Calculations on Fe incorporated on the Zn sublattice (Fe_Zn) in ZnSe (N↑ − N↓ equivalent to 5 μB at q = +1 and 4 μB at q = 0) with HSE06 yield a transition level ε(+/0) measured from the VBM of 0.30 eV and a transition level ε(+/0) measured down from the CBM of 2.12 eV. Experimentally, ZnSe (F-43m) has a defect level above the valence band of 1.25 eV (for Fe, single donor (0/+)) and a defect level above the valence band of 1.1 eV (for Fe, donor (0/+), substitutional on cation site).

Calculations on HCHO* → CH2* + O* on Ru(0001) already carrying 5.9 × 10¹⁴ CH3/cm² (A = 1.02 nm²) with RPBE//rev-vdW-DF2 (remark: not checked against measurements) yield an energy change of the surface reaction, each species adsorbed on its own of -0.90 eV.

Calculations on the reaction Ir(cod)(Cp)* → Ir(Cp)* + cod* on Ir(111) precovered with 1.2 (Cp) per nm² (1.61 nm² cell, cod: 1,5-cyclooctadiene) with RPBE//rev-vdW-DF2 (remark: a stray imaginary mode, so a lower structure may lie near; DFT didn't follow the whole path) yield a saddle-point energy with respect to the gaseous reactant of 3.35 eV.

Calculations on H at an interstitial site (H_i) in quartz-type GeO2 (N↑ − N↓ equivalent to 1 μB at q = 0 and 0 μB at q = -1) with DD-r2SCAN (remark: one charge is never the lowest (negative U); one vibration describes it poorly; such barriers missed their lab check, and real ones can be far lower) yield a classical barrier for electron capture at charge state 0 (configuration-coordinate diagram) of 0.00 eV, an activation barrier for capture of an electron at charge 0, Marcus model of 0.02 eV and a Marcus activation energy for hole capture by the defect in charge state -1 of 1.11 eV.

Calculations on the Sb-N pair (Sb_Sn–N_O) in rutile SnO2 in P42/mnm (charge +1, spin 1/2, about Cs symmetry, nucleus: Sn with 6 O at 2.05 to 2.09 Å, 4.71 Å from the atom with the most spin) with DD-PBE0 on HSE06 geometries yield a net unpaired spin inside the atomic Voronoi polyhedron of -0.001 electrons.

Calculations on K incorporated on the Al sublattice (K_Al) in In3AlAs4 in P-43m (alloy with an ordered atomic arrangement) with DD-RSH-CAM (remark: a charge may not be stable) yield an emission FWHM at 300 K for electron capture in charge state 0 of 0.27 eV.

With r2SCAN, we obtain for the O-Si pair (O_i–Si_Hf) in HfZrO4 in Pc (polar orthorhombic phase, Hf and Zr in alternate (001) planes, charge +2, at a 4-fold site of O, C1 symmetry, local vibrational mode: the 2nd highest of 5) (remark: its lab check passed, but had no case like this) a harmonic vibrational frequency of 926 cm⁻¹, a harmonic LVM frequency ω with ³⁰Si instead of ²⁸Si as the defect Si atom of 914 cm⁻¹ and an ω_harm (¹⁶O→¹⁸O, one O at 1.63 Å from defect Si) of 908 cm⁻¹.

With rev-vdW-DF2, we obtain for an ordered monolayer of the carboxylic acid C7HF5O2 (R-COOH → RCOO* + ½ H2, R = pentafluorophenyl) on unmodified NiAl (110) surface (molecules packed at 2.89 per nm², 1 to a cell) (remark: this kind of calculation missed its lab check; such tilts were far too large) an angle between the chain axis and the surface normal of 6 °.

With PBEsol, we obtain for a single S adatom on monolayer 1T-HfS2 (remark: the same calculation in r2SCAN+rVV10 missed its lab check on barriers) an activation energy for adatom hopping along the easiest direction of 0.530 eV.

Calculations on a surface Si atom (bonded to 4 O, and to N of the adsorbate; 0.1 Å above the adsorbate-free surface's top heavy atom) beside the adsorbed product of the step Hf(NEtMe)4 → Hf(NEtMe)3* + NEtMe* on clean (0001) surface of α-quartz SiO2, reconstructed into siloxane bridges (θ = 0.70 nm⁻²) with PBEsol ΔSCF on r2SCAN+rVV10 geometries (remark: its lab check passed, but had no case like this; the product may have lower forms) yield an EB(Si 2p3/2) (adsorbate-free surface E_vac = 0, calibrated to one experimental line) of 108.13 eV and a XPS chemical shift of Si 2p3/2 from the substrate component of -0.61 eV.

Calculations on an In atom (bonded to 5 O; 3.78 Å from the defect) at an O vacancy holding one H (charge -1; as H on metal; the missing O was bonded to 1 In and 2 Ga; nearest metals Ga at 1.7 Å, Ga at 1.8 Å, In at 2.4 Å, Zn at 2.8 Å and Zn at 3.2 Å) in InGaZnO4 in the amorphous phase with LAK on r2SCAN geometries (remark: such values missed their lab check, which had only other elements; a learned potential made the glass; metals trap two of the electrons, and in HSE06 such forms are almost never as stable as charge +1) yield a ¹¹⁵In quadrupolar coupling constant C_Q of 219 MHz.

Calculations on the Zn-N pair (Zn_In–N_O) in c-In2O3 (charge +1, spin 1/2, on the In site with 6 O at a mean 2.19 Å, about C1 symmetry, nucleus: O with 1 N at 1.37 Å, 1 Zn at 2.15 Å and 1 In at 2.49 Å, 1.37 Å from the atom with the most spin) with HSE06 yield a principal component of A(¹⁷O) with the smallest absolute value of 13.0 MHz, a principal component of A(¹⁷O) with the second-largest magnitude of 16.8 MHz, a principal component of A(¹⁷O) with the largest absolute value of -118 MHz and a core-polarization contribution to the ¹⁷O isotropic hyperfine coupling constant of 36.4 MHz.